Pb4TeS3 (Pm-3m) by PBE (remark: doubtful: the cell and its end members may not have kept one structure) → formation energy referenced to the Fm-3m phases of PbS and PbTe 72.77 meV/atom